crystal  symmetry  case  theory  result
4H-silicon carbide  -  vanadium substituting for Si next to an interstitial H atom, 4H polytype, charge 0, spin 1, on the quasi-cubic site of Si, about Cs symmetry, nucleus: Si with 4 C at 1.85 to 1.93 Å, 2.76 Å from the atom with the most spin  DD-PBE0 on HSE06 geometries  ∫(ρ↑ − ρ↓) dV over the atom's Voronoi cell 0.018 electrons
zinc-blende GaAs  F-43m  Co on Ga's site, charge -1, spin 3/2, about Td symmetry, nucleus: Ga with 4 As at 2.45 to 2.46 Å, 8.01 Å from the atom with the most spin, mean of 12 alike  hybrid DFT (HSE06)  ∫(ρ↑ − ρ↓) dV over the atom's Voronoi cell 0.002 electrons; p contribution to the site's PAW-sphere spin magnetisation 0.001 electrons